First-principles data

Task: estimate the DFT-r2SCAN result for monoclinic rubidium samarium fluoride Rb3SmF6 (space group P21/c).
Answer: B_0 30 GPa

Task: estimate the DFT-PBEsol result for trigonal Sn3Te2Se (space group P-3m1).
Answer: B_0 50 GPa